DFT results

TiNiAl<sub>4</sub> (Amm2), (010)-oriented surface, 7.8 Å thick layer by rSCAN → E<sub>vac</sub> − E<sub>F</sub> 4.35 eV
iron monoaluminide, film with its surfaces parallel to the (110) planes, thickness ≈ 8 Å by PBEsol → E<sub>vac</sub> − E<sub>F</sub> 4.64 eV
rock-salt yttrium monobismuthide (Fm-3m), (110)-oriented surface, 6.6 Å thick layer by LDA → E<sub>vac</sub> − E<sub>F</sub> 4.09 eV
ordered CdS<sub>0.5</sub>Se<sub>0.5</sub> (P4/mmm), (110)-oriented surface, 8.3 Å thick layer by LDA → E<sub>vac</sub> − E<sub>F</sub> 5.35 eV
CuSn<sub>4</sub> (Ccce), (010)-oriented surface, 18.1 Å thick layer by PBE+D3(BJ) → E<sub>vac</sub> − E<sub>F</sub> 4.00 eV
TlIn (Imma), (110)-oriented surface, 8.4 Å thick layer by PBE → E<sub>vac</sub> − E<sub>F</sub> 3.78 eV
TaNbAsP (Imm2), (100)-oriented surface, 6.7 Å thick layer by optB88-vdW → E<sub>vac</sub> − E<sub>F</sub> 5.00 eV
PdNiGeSi (Pmm2), (110) surface, 7.1 Å film by r2SCAN → E<sub>vac</sub> − E<sub>F</sub> 4.79 eV
Ag, (10-10) film, about 10 Å thick, with Pd for the outermost Ag by PBEsol (remark: doubtful) → E<sub>vac</sub> − E<sub>F</sub> 4.94 eV
ZrVAs<sub>2</sub>Cl<sub>2</sub> (Pm), two-dimensional crystal, 1-layer slab by LDA (remark: doubtful) → E<sub>vac</sub> − E<sub>F</sub> 5.17 eV
FeMn (P4/mmm), (101)-oriented surface, 11.9 Å thick layer by PBEsol (remark: doubtful) → E<sub>vac</sub> − E<sub>F</sub> 5.18 eV
PtPdSi<sub>2</sub> (Pmn2<sub>1</sub>), (100)-oriented surface, 5.3 Å thick layer by PBE → E<sub>vac</sub> − E<sub>F</sub> 4.60 eV
TiVSi<sub>2</sub> (Immm), (100)-oriented surface, 6.8 Å thick layer by r2SCAN → E<sub>vac</sub> − E<sub>F</sub> 4.03 eV
ordered PbTe<sub>0.5</sub>S<sub>0.5</sub> (R-3m), (11-20)-oriented surface, 6.5 Å thick layer by PBEsol → E<sub>vac</sub> − E<sub>F</sub> 4.42 eV
bcc molybdenum, (001)-oriented surface, 7.8 Å thick layer by PBEsol → E<sub>vac</sub> − E<sub>F</sub> 4.08 eV; vs observed: work function = 4.53 eV (bcc, single crystal, (001) face)
tungsten digermanide (I4/mmm), (110)-oriented surface, 9.4 Å thick layer by PBEsol → E<sub>vac</sub> − E<sub>F</sub> 4.47 eV
CrPAs (C2/m), (100)-oriented surface, 14.6 Å thick layer by PBEsol (remark: doubtful) → E<sub>vac</sub> − E<sub>F</sub> 4.63 eV
Sn₂TeSSe₂ (P2/m), 2D sheet, 2 monolayers by r2SCAN+D3(BJ) → E<sub>vac</sub> − E<sub>F</sub> 5.54 eV
zirconium(I) chloride (R-3m), two-dimensional crystal, 2L by LDA → E<sub>vac</sub> − E<sub>F</sub> 4.10 eV
ZrSb (P213), (001) surface, 11.2 Å film by r2SCAN → E<sub>vac</sub> − E<sub>F</sub> 3.99 eV
Co<sub>2</sub>NiSi<sub>6</sub> (Immm), (100)-oriented surface, 3.8 Å thick layer by PBEsol → E<sub>vac</sub> − E<sub>F</sub> 4.80 eV
MgIn<sub>2</sub>N<sub>2</sub> (R-3m), (11-20)-oriented surface, 6.7 Å thick layer by PBE → E<sub>vac</sub> − E<sub>F</sub> 4.07 eV
Fe<sub>5</sub>Ni<sub>2</sub> (C2/m), (100)-oriented surface, 4.1 Å thick layer by PBEsol → E<sub>vac</sub> − E<sub>F</sub> 4.74 eV
zirconium(III) nitride (P6<sub>3</sub>/mmc), (10-10)-oriented surface, 5.5 Å thick layer by PBEsol → E<sub>vac</sub> − E<sub>F</sub> 3.92 eV; vs observed: ZrN (Fm-3m): work function = 3.9 eV
germanium(II) selenide, neutral Ge-site vacancy in a sheet, 36-atom supercell by PBE → E<sub>vac</sub> − E<sub>F</sub> 4.87 eV
rock-salt PbSe (Fm-3m), (110) surface, 14.9 Å film by LDA (remark: doubtful) → E<sub>vac</sub> − E<sub>F</sub> 4.64 eV
SnPbSi3CGe4 (Cm), (010) surface, 5.8 Å film by PW91 → E<sub>vac</sub> − E<sub>F</sub> 4.46 eV
CsCl-type TiZn, (110)-oriented surface, 8.8 Å thick layer by PBEsol → E<sub>vac</sub> − E<sub>F</sub> 4.67 eV
Ag<sub>3</sub>Zn (C2/m), (010)-oriented surface, 7.1 Å thick layer by LDA → E<sub>vac</sub> − E<sub>F</sub> 4.35 eV
Pt<sub>3</sub>Cd (Pm-3m), (111)-oriented surface, 6.9 Å thick layer by PBEsol → E<sub>vac</sub> − E<sub>F</sub> 5.13 eV
HfZrCN (P3m1), (11-20)-oriented surface, 6.4 Å thick layer by PBE → E<sub>vac</sub> − E<sub>F</sub> 3.51 eV
LaAlTe<sub>3</sub> (I-4m2), (100)-oriented surface, 6.6 Å thick layer by PBE+D3(BJ) → E<sub>vac</sub> − E<sub>F</sub> 3.93 eV